Calculated properties

According to r²SCAN, InZnAg4 in C2/m has a V/N of 18 Å³ per atom.

At the Boltzmann equation in the hybrid HSE06 level, orthorhombic dineodymium trisulfide shows a wave-like tunneling fraction of κ_L at room temperature from the Boltzmann transport equation with HSE06 of 8.04 %, a ratio of the largest to the smallest principal lattice thermal conductivity at room temperature calculated with the HSE06 hybrid functional of 2.09, a lowest principal lattice thermal conductivity κ_lat at room temperature with the HSE06 hybrid functional of 1.78 W/m-K, a mode-averaged phonon linewidth normalized by frequency at room temperature with the HSE06 hybrid functional of 2.1 % and a direction-averaged lattice thermal conductivity κ_lat at room temperature from the HSE06 phonon BTE of 2.61 W/m-K. Experiment gives Nd2S3 (Pnma) a thermal conductivity of 2.26 W/(m K) (α, 300 K).